First-principles data

HSE06 predicts that a pair made of Si replacing Hf and a Li interstitial (Si_Hf–Li_i) in monoclinic HfO2 (P21/c) (charge 0, spin 1/2, about C1 symmetry, nucleus: O with 1 Si at 1.67 Å and 2 Hf at 2.14 to 2.15 Å, 1.67 Å from the atom with the most spin) (remark: this charge is never the stable one) has an isotropic ¹⁷O hyperfine coupling a of -28.2 MHz, an axial ¹⁷O hyperfine coupling b (A∥ = a + 2b) of -8.77 MHz, a quadrupole coupling eQVzz/h of ¹⁷O of 2.76 MHz, a field-gradient asymmetry η of 0.66, a net spin on the atom (in its Voronoi cell) of 0.049 electrons and a net s spin on the atom (in its PAW sphere) of 0.003 electrons.